Computed values

With r2SCAN, we obtain for Na5LiCl6 in C2/m a shortest Li–Cl bond length of 2.66 angstrom and a shortest Na–Cl bond length of 2.76 angstrom.
Calculations on Ag2Mg2SeO6 in No. 12 with r2SCAN yield a shortest Se–O bond length of 1.77 angstrom, a shortest Mg–O bond length of 2.07 angstrom and a shortest Ag–O bond length of 2.12 angstrom.